| compound | space group | case | method | remark | substitutional energy [eV] |
|---|---|---|---|---|---|
| In4Ga2P3As3 | Pm | Mg substituting for Ga (next to 1 As and 3 P), 1 in 4 | GGA-PBEsol | - | 0.07 |
| calcium aluminum phosphide Ca3Al2P4 | #15 | point defect Pb(Al), substituted fraction x = 1/8 | r2SCAN+rVV10 | doubtful: it includes the strain energy of another functional's geometry | 3.10 |